Q: What does r2SCAN give for the Be-vacancy pair (Be_{Ga}–V_{O}) in monoclinic Ga2O3 (on the Ga site with 6 O neighbours at a mean 2.00 Å and the O site with 3 Ga neighbours at a mean 1.87 Å, net spin 1 μB at charge 0 and 0 μB at charge -1, in a metastable form at charge 0) (remark: one charge is never the lowest (negative U); the host also self-traps holes; from an extrapolated curve; such barriers missed their lab check, and real ones can be far lower)?
A: The classical capture barrier from the configuration-coordinate curves (hole capture at charge -1) is 0.06 eV.

Q: What does DD-r2SCAN give for Si-site Ga in zinc blende SiC (net spin 1 μB at charge 0 and 0 μB at charge -1) (remark: from an extrapolated curve; such barriers missed their lab check, and real ones can be far lower)?
A: The classical capture barrier from the configuration-coordinate curves (hole capture at charge -1) is 0.04 eV and the Marcus capture barrier (hole capture at charge -1) is 0.01 eV.

Q: What does HISS give for Ti-site Cr in tetragonal SrTiO3 (net spin 0 μB at charge +2 and 1 μB at charge +1) (remark: the same atoms are lower as another defect; depends on the cell's size; may include a distortion of the host itself; such barriers missed their lab check, and real ones can be far lower)?
A: The classical capture barrier from the configuration-coordinate curves (electron capture at charge +2) is 1.48 eV, the Marcus capture barrier (electron capture at charge +2) is 1.41 eV, the classical capture barrier from the configuration-coordinate curves (hole capture at charge +1) is 0.08 eV and the Marcus capture barrier (hole capture at charge +1) is 0.08 eV.

Q: What does r2SCAN give for In on Si's site next to interstitial Fe in diamond cubic Si (Fd-3m) (net spin 4 μB at charge +1 and 3 μB at charge 0) (remark: one charge would lose its carrier to a band; such barriers missed their lab check, and real ones can be far lower)?
A: The classical capture barrier from the configuration-coordinate curves (hole capture at charge 0) is 0.07 eV.

Task: estimate the DD-r2SCAN result for the Ba-Ta pair (Ba_{Hf}–Ta_{Hf}) in baddeleyite-type HfO2 (net spin 1 μB at charge +2 and 0 μB at charge +1) (remark: such barriers missed their lab check, and real ones can be far lower).
Answer: classical capture barrier from the configuration-coordinate curves (electron capture at charge +2) 2.39 eV

Q: What does HSE06 give for O-site F in hexagonal La2O3 (#164) (on the O site with 6 La neighbours at a mean 2.73 Å, net spin 0 μB at charge +1 and 1 μB at charge 0) (remark: from an extrapolated curve; such barriers missed their lab check, and real ones can be far lower)?
A: The classical capture barrier from the configuration-coordinate curves (electron capture at charge +1) is 0.11 eV and the Marcus capture barrier (electron capture at charge +1) is 0.13 eV.

Q: What does DD-r2SCAN give for O-site N in bixbyite In2O3 (net spin 0 μB at charge +1 and 1 μB at charge 0) (remark: one charge is never the lowest (negative U); a lower electronic state was found; one vibration describes it poorly; from an extrapolated curve; such barriers missed their lab check, and real ones can be far lower)?
A: The classical capture barrier from the configuration-coordinate curves (electron capture at charge +1) is 0.44 eV.

Q: What does DD-r2SCAN give for a vacancy of Y in cubic Y2O3 (Ia-3) (on the Y site with 6 O neighbours at a mean 2.28 Å, net spin 0 μB at charge -1 and 1 μB at charge -2, in a metastable form at charge -2) (remark: one charge is never the lowest (negative U); a lower electronic state was found; the carrier changes its orbital on the way; one vibration describes it poorly; the host also self-traps holes; such barriers missed their lab check, and real ones can be far lower)?
A: The classical capture barrier from the configuration-coordinate curves (hole capture at charge -2) is 0.30 eV and the Marcus capture barrier (hole capture at charge -2) is 0.15 eV.

Q: What does HSE06 give for Ir on Zr's site in monoclinic ZrO2 (P21/c) (net spin 1 μB at charge -2 and 0 μB at charge -3) (remark: one charge is never the lowest (negative U); such barriers missed their lab check, and real ones can be far lower)?
A: The classical capture barrier from the configuration-coordinate curves (electron capture at charge -2) is 0.06 eV and the Marcus capture barrier (electron capture at charge -2) is 0.07 eV.

Q: What does HISS give for an interstitial Fe atom in sapphire (Al2O3) (net spin 2 μB at charge +2 and 3 μB at charge +1, in a metastable form at charge +2) (remark: a lower electronic state was found; such barriers missed their lab check, and real ones can be far lower)?
A: The classical capture barrier from the configuration-coordinate curves (electron capture at charge +2) is 1.46 eV, the Marcus capture barrier (electron capture at charge +2) is 1.51 eV and the Marcus capture barrier (hole capture at charge +1) is 1.60 eV.

Q: What does HSE06 give for Hf-site Au in ordered Hf0.5Zr0.5O2 (#7) (net spin 0 μB at charge +1 and 1 μB at charge 0) (remark: the host also self-traps holes; such barriers missed their lab check, and real ones can be far lower)?
A: The classical capture barrier from the configuration-coordinate curves (hole capture at charge 0) is 0.00 eV and the Marcus capture barrier (hole capture at charge 0) is 0.01 eV.

Task: estimate the HSE06 result for Ge-site Os in argutite (GeO2) (net spin 3 μB at charge +1 and 2 μB at charge 0) (remark: the spin is unsure; such barriers missed their lab check, and real ones can be far lower).
Answer: classical capture barrier from the configuration-coordinate curves (electron capture at charge +1) 0.67 eV, Marcus capture barrier (electron capture at charge +1) 0.66 eV, classical capture barrier from the configuration-coordinate curves (hole capture at charge 0) 0.34 eV and Marcus capture barrier (hole capture at charge 0) 0.33 eV

Task: estimate the HISS result for a vacancy of Ti in anatase TiO2 (I41/amd) (net spin 1 μB at charge -1 and 0 μB at charge -2, in a metastable form at charge -1) (remark: one charge is never the lowest (negative U); such barriers missed their lab check, and real ones can be far lower).
Answer: classical capture barrier from the configuration-coordinate curves (electron capture at charge -1) 0.00 eV and Marcus capture barrier (electron capture at charge -1) 0.00 eV

Q: What does HSE06 give for the Hf-vacancy pair (Hf_{In}–V_{Ga}) in InGaZnO4 (#10) (with its cations ordered, on the In site with 6 O neighbours at a mean 2.19 Å, net spin 0 μB at charge +2 and 1 μB at charge +1, in a metastable form at charge +2 and +1) (remark: the same atoms are lower as another defect; the spin is unsure; may be a broken-symmetry spin state; the carrier changes its orbital on the way; from an extrapolated curve; such barriers missed their lab check, and real ones can be far lower)?
A: The classical capture barrier from the configuration-coordinate curves (hole capture at charge +1) is 0.02 eV.

Q: What does r2SCAN give for the Fe-vacancy pair (Fe_{Ga}–V_{N}) in wurtzite GaN (net spin 5 μB at charge +3 and 4 μB at charge +2, in a metastable form at charge +2) (remark: one charge would lose its carrier to a band; from an extrapolated curve; such barriers missed their lab check, and real ones can be far lower)?
A: The classical capture barrier from the configuration-coordinate curves (electron capture at charge +3) is 1.63 eV, the Marcus capture barrier (electron capture at charge +3) is 0.99 eV and the Marcus capture barrier (hole capture at charge +2) is 0.42 eV.

Task: estimate the DD-r2SCAN result for Ta on Al's site in wurtzite AlN (P63mc) (net spin 2 μB at charge 0 and 3 μB at charge -1) (remark: the carrier changes its orbital on the way; from an extrapolated curve; such barriers missed their lab check, and real ones can be far lower).
Answer: classical capture barrier from the configuration-coordinate curves (electron capture at charge 0) 0.00 eV

Task: estimate the DD-r2SCAN result for F on O's site next to a vacancy of O in alpha-quartz SiO2 (P3221) (net spin 1 μB at charge +2 and 0 μB at charge +1, in a metastable form at charge +1) (remark: one charge is never the lowest (negative U); the pair isn't bound at some charges; such barriers missed their lab check, and real ones can be far lower).
Answer: classical capture barrier from the configuration-coordinate curves (hole capture at charge +1) 1.88 eV and Marcus capture barrier (hole capture at charge +1) 0.76 eV

Task: estimate the DD-r2SCAN result for the P-O pair (P_{Si}–O_{i}) in beta-Si3N4 (#176) (net spin 1 μB at charge 0 and 0 μB at charge -1) (remark: it has rearranged away from the named sites; from an extrapolated curve; such barriers missed their lab check, and real ones can be far lower).
Answer: classical capture barrier from the configuration-coordinate curves (hole capture at charge -1) 0.57 eV

Q: What does HISS give for the P-vacancy pair (P_{Si}–V_{Ge}) in zinc blende Si0.5Ge0.5 (an ordered alloy, net spin 0 μB at charge -1 and 1 μB at charge -2) (remark: the same atoms are lower as another defect; a lower electronic state was found; from an extrapolated curve; such barriers missed their lab check, and real ones can be far lower)?
A: The classical capture barrier from the configuration-coordinate curves (hole capture at charge -2) is 1.07 eV.

Q: What does HISS give for O-site N in rhombohedral perovskite LaAlO3 (net spin 2 μB at charge +1 and 1 μB at charge 0) (remark: one charge is never the lowest (negative U); the spin is unsure; from an extrapolated curve; such barriers missed their lab check, and real ones can be far lower)?
A: The classical capture barrier from the configuration-coordinate curves (electron capture at charge +1) is 2.09 eV.

Q: What does HSE06 give for Ce-site Sc in fluorite CeO2 (net spin 3 μB at charge +2 and 2 μB at charge +1) (remark: the same atoms are lower as another defect; from an extrapolated curve; such barriers missed their lab check, and real ones can be far lower)?
A: The classical capture barrier from the configuration-coordinate curves (electron capture at charge +2) is 0.52 eV, the Marcus capture barrier (electron capture at charge +2) is 0.68 eV, the classical capture barrier from the configuration-coordinate curves (hole capture at charge +1) is 0.04 eV and the Marcus capture barrier (hole capture at charge +1) is 0.06 eV.

Q: What does HSE06 give for O-site P in wurtzite ZnO (#186) (net spin 0 μB at charge +5 and 1 μB at charge +4, in a metastable form at charge +5) (remark: it has rearranged away from the named sites; the same atoms are lower as another defect; one charge is never the lowest (negative U); an unsure charge correction; such barriers missed their lab check, and real ones can be far lower)?
A: The classical capture barrier from the configuration-coordinate curves (hole capture at charge +4) is 0.00 eV.

Q: What does HSE06 give for Al on As's site in zinc-blende AlAs (F-43m) (net spin 1 μB at charge -1 and 0 μB at charge -2) (remark: the carrier changes its orbital on the way; such barriers missed their lab check, and real ones can be far lower)?
A: The classical capture barrier from the configuration-coordinate curves (electron capture at charge -1) is 0.04 eV, the Marcus capture barrier (electron capture at charge -1) is 0.04 eV and the Marcus capture barrier (hole capture at charge -2) is 1.59 eV.

Q: What does r2SCAN give for Ge on C's site next to interstitial H in C (Fd-3m) (net spin 0 μB at charge +1 and 1 μB at charge 0) (remark: it has rearranged away from the named sites; the pair isn't bound at some charges; from an extrapolated curve; such barriers missed their lab check, and real ones can be far lower)?
A: The classical capture barrier from the configuration-coordinate curves (electron capture at charge +1) is 2.25 eV.